Simulation summary

amorphous InGaZnO4 quenched at 3 K/ps, O atom (bonded to 2 In and 2 Zn; 2.75 Å from the defect) at an O vacancy holding one H (charge +1; as H on metal; the missing O was bonded to 3 In; nearest metals In at 1.9 Å, In at 2.2 Å, In at 2.3 Å, Ga at 2.9 Å and Ga at 3.5 Å) by DFT (r2SCAN) (remark: not checked against measurements; a learned potential made the glass; without the cell's charged background, about 0.2 eV higher per unit of positive charge; with the core hole its sign may differ) → O 1s binding energy shift without final-state effects, relative to the O average in the defect-free film 0.16 eV, initial-state ΔBE(O 1s) vs. the same atom without the defect 0.36 eV